{"formula": "Ni3Pt5Ir", "sg": "P31m", "xc": "DFT-r2SCAN", "wavenumber of the lowest-lying optical phonon at the Brillouin zone centre (negative if imaginary) [1/cm]": 64.54}
{"formula": "Nb4N5", "sg": "I4/m", "xc": "DFT-HSE06", "wavenumber of the lowest-lying optical phonon at the Brillouin zone centre (negative if imaginary) [1/cm]": 134.4}
{"formula": "ordered GaP0.8Sb0.2", "sg": "Cm", "xc": "GFN1-xTB (tight binding)", "wavenumber of the lowest-lying optical phonon at the Brillouin zone centre (negative if imaginary) [1/cm]": 43.36}
{"formula": "β-Sn", "sg": "I41/amd", "case": "+2% biaxial strain in the (110) plane, other dimensions held", "xc": "PET-OMAD-S (machine-learned potential)", "wavenumber of the lowest-lying optical phonon at the Brillouin zone centre (negative if imaginary) [1/cm]": 39.80}